DFT results

W(CO)6 adsorbed on Ge(100)-(2×1), with one H on each dimer atom (coverage 0.78 per nm², intact) was studied in r2SCAN+rVV10 (remark: not checked against measurements), where its adsorption energy E_ads (negative = exothermic) equals -0.46 eV.

Within rev-vdW-DF2, N2H4 adsorbed on Ru(0001) precovered with 2.9 PF3 per nm² (1.02 nm² cell) (remark: this method missed its lab check on clean surfaces) is found to have an E_ads (negative if bound) of -2.03 eV and a change in adsorption energy relative to the clean surface (positive = weaker binding) of -0.30 eV.

Si2H6 adsorbed on Si-terminated PtSi(011) (axes b < a < c) precovered with 4.4 PF3 per nm² (1.58 nm² cell) was studied in r2SCAN+rVV10//rev-vdW-DF2 (remark: the same calculation in rev-vdW-DF2 missed its lab check on clean surfaces; the layer rearranges into a lower form than its reference; the search may have missed a lower arrangement of the layer), where its E_ads (negative if bound) equals -0.26 eV and its change in adsorption energy relative to the clean surface (positive = weaker binding) equals 0.11 eV.

Co(Me-amd)2 adsorbed on Si-terminated CoSi2(111) precovered with 6.1 I per nm² (1.49 nm² cell, Me-amd: N,N'-dimethylacetamidinate) was studied in r2SCAN+rVV10//rev-vdW-DF2 (remark: the same calculation in rev-vdW-DF2 missed its lab check on clean surfaces; an adsorbed state may be short-lived; the search may have missed a lower arrangement of the layer; may be bound too weakly, as this method favours another spin), where its E_ads (negative if bound) equals -1.31 eV.